1. bare θ-TaN(0001), ending in Ta, surface Ta atom (bonded to 3 N, and to N and Si of the adsorbate; 0.1 Å above the adsorbate-free surface's top heavy atom) beside reacted SiMe2(NMe2)2 (split into C4H12NSi (on Ta) and C2H6N (on Ta)), adsorbed at an areal density of 1.12/nm²: r²SCAN ΔSCF on r²SCAN+rVV10 geometries (remark: its lab check passed, but had no case like this; the surface is metastable, as it has a lower form; its calibration, in a metal, may not carry over; other products may be lower) Ta 4f7/2 core-level binding energy (CLBE, Fermi-level reference, aligned to one measured peak) 22.82 eV
2. hydroxylated hexagonal La2O3(0001), with 10.0 OH per nm², Ta atom (in C6H19N3OTa; bonded to 3 N and O, and to 2 O of the surface) of the adsorbed product of the step O-Ta(NMe2)4* + H2O → O-Ta(NMe2)3(OH)* + HNMe2 (earlier: Ta(NMe2)5 binds at O-H and loses NMe2 as HNMe2), coverage 0.83 per nm²: HSE06 ΔSCF on r²SCAN+rVV10 geometries (remark: its lab check passed, but had no case like this; one of several forms of this termination; the surface is metastable, as it has a lower form; its calibration, in a metal, may not carry over; the product may have lower forms; a little less sure, as it converged slowly; less sure for a transition metal in a compound) EB(Ta 4f7/2) (adsorbate-free surface E_vac = 0, calibrated to one experimental line) 28.51 eV
3. low-cristobalite SiO2 (101) facet terminated by single silanols at 4.9/nm², Ta atom (bonded to 5 O, and to O of the surface) of intact adsorbed Ta(OMe)5, adsorbed at an areal density of 0.61/nm²: HSE06 ΔSCF on r²SCAN+rVV10 geometries (remark: its lab check passed, but had no case like this; its calibration, in a metal, may not carry over; less sure for a transition metal in a compound) EB(Ta 4f7/2) (adsorbate-free surface E_vac = 0, calibrated to one experimental line) 31.45 eV